First-principles data

When Sr2CaZnN (P4/mmm, tetragonal) is calculated with r2SCAN+rVV10, the main component Vzz of the EFG tensor at N is -0.14 ×10²¹ V/m², the ηQ(N) is 0.00, the magnitude of e²qQ/h at the N site is 0.070 MHz and the highest N NQR frequency is 0.053 MHz.
When LiGeTaO5 (C2/c, monoclinic) is calculated with r2SCAN, the main component Vzz of the EFG tensor at Li is -0.137 ×10²¹ V/m², the ηQ(Li) is 0.67, the magnitude of e²qQ/h at the Li site is 0.133 MHz, the highest Li NQR frequency is 0.071 MHz, the main component Vzz of the EFG tensor at Ge is -2.76 ×10²¹ V/m² and the ηQ(Ge) is 0.57.
We ran r2SCAN on Y2MnCo3Ge4 (P-4m2, tetragonal) and found that its main component Vzz of the EFG tensor at Y is 2.69 ×10²¹ V/m², its ηQ(Y) is 0.20, its main component Vzz of the EFG tensor at Mn is 0.33 ×10²¹ V/m², its ηQ(Mn) is 0.00, its magnitude of e²qQ/h at the Mn site is 2.62 MHz and its highest Mn NQR frequency is 0.786 MHz.
When La2MgPd4P3 (P-4m2, tetragonal) is calculated with r2SCAN, the main component Vzz of the EFG tensor at La is 6.64 ×10²¹ V/m², the ηQ(La) is 0.81, the magnitude of e²qQ/h at the La site is 33.1 MHz, the highest La NQR frequency is 6.58 MHz, the main component Vzz of the EFG tensor at Mg is -0.14 ×10²¹ V/m² and the ηQ(Mg) is 0.00.
We ran r2SCAN on Y3Ni4Zn2 (Amm2, orthorhombic) and found that its main component Vzz of the EFG tensor at Zn is -2.28 ×10²¹ V/m², its ηQ(Zn) is 0.56, its magnitude of e²qQ/h at the Zn site is 6.74 MHz and its highest Zn NQR frequency is 1.92 MHz.
We ran r2SCAN+U on Sr2ScCrO6 (C2/m) and found that its main component Vzz of the EFG tensor at Sr is 1.21 ×10²¹ V/m², its ηQ(Sr) is 0.89, its magnitude of e²qQ/h at the Sr site is 8.91 MHz, its highest Sr NQR frequency is 1.38 MHz, its main component Vzz of the EFG tensor at Sc is 0.95 ×10²¹ V/m² and its ηQ(Sc) is 0.38.
We ran r2SCAN on YMg2Au2 (P21/m) and found that its main component Vzz of the EFG tensor at Y is 3.06 ×10²¹ V/m² and its ηQ(Y) is 0.51.
We ran r2SCAN+rVV10 on Cs3Sc2Br9 (P63/mmc) and found that its main component Vzz of the EFG tensor at Sc is 0.66 ×10²¹ V/m², its ηQ(Sc) is 0.00, its magnitude of e²qQ/h at the Sc site is 3.50 MHz and its highest Sc NQR frequency is 0.750 MHz.
We ran r2SCAN on InGa4 (I4/mmm, tetragonal) and found that its main component Vzz of the EFG tensor at In is 2.30 ×10²¹ V/m², its ηQ(In) is 0.00, its magnitude of e²qQ/h at the In site is 42.9 MHz and its highest In NQR frequency is 7.15 MHz.
We ran r2SCAN on Ti4SbN2S (P-6m2) and found that its main component Vzz of the EFG tensor at Sb is -20.0 ×10²¹ V/m², its ηQ(Sb) is 0.00, its magnitude of e²qQ/h at the Sb site is 262 MHz, its highest Sb NQR frequency is 78.6 MHz, its main component Vzz of the EFG tensor at N is -0.25 ×10²¹ V/m² and its ηQ(N) is 0.00.
When Ba2Ni2Ge2N (C2/m, monoclinic) is calculated with r2SCAN, the main component Vzz of the EFG tensor at Ba is 8.04 ×10²¹ V/m², the ηQ(Ba) is 0.49, the magnitude of e²qQ/h at the Ba site is 45.9 MHz, the highest Ba NQR frequency is 23.9 MHz, the main component Vzz of the EFG tensor at Ni is -2.26 ×10²¹ V/m² and the ηQ(Ni) is 0.46.
When LaRuSn (Pnma) is calculated with r2SCAN, the main component Vzz of the EFG tensor at La is 5.20 ×10²¹ V/m², the ηQ(La) is 0.00, the magnitude of e²qQ/h at the La site is 25.9 MHz, the highest La NQR frequency is 5.55 MHz, the main component Vzz of the EFG tensor at Ru is 7.79 ×10²¹ V/m² and the ηQ(Ru) is 0.27.
We ran r2SCAN+rVV10 on La3InTe6 (Cmc21, orthorhombic) and found that its main component Vzz of the EFG tensor at In is 4.87 ×10²¹ V/m², its ηQ(In) is 0.83, its magnitude of e²qQ/h at the In site is 90.8 MHz and its highest In NQR frequency is 14.3 MHz.
When NaTmGeO4 (Pnma, orthorhombic) is calculated with r2SCAN, the main component Vzz of the EFG tensor at Na is 1.32 ×10²¹ V/m², the ηQ(Na) is 0.53, the magnitude of e²qQ/h at the Na site is 3.31 MHz, the highest Na NQR frequency is 1.73 MHz, the main component Vzz of the EFG tensor at Ge is 6.18 ×10²¹ V/m² and the ηQ(Ge) is 0.92.
When Y2Ga2Sn (P4/mbm) is calculated with r2SCAN, the main component Vzz of the EFG tensor at Y is -6.99 ×10²¹ V/m², the ηQ(Y) is 0.69, the main component Vzz of the EFG tensor at Ga is -7.96 ×10²¹ V/m², the ηQ(Ga) is 0.75, the magnitude of e²qQ/h at the Ga site is 32.9 MHz and the highest Ga NQR frequency is 17.9 MHz.
We ran r2SCAN on Ba2Pd17 (R-3m, rhombohedral) and found that its main component Vzz of the EFG tensor at Ba is 2.82 ×10²¹ V/m², its ηQ(Ba) is 0.00, its magnitude of e²qQ/h at the Ba site is 16.1 MHz and its highest Ba NQR frequency is 8.06 MHz.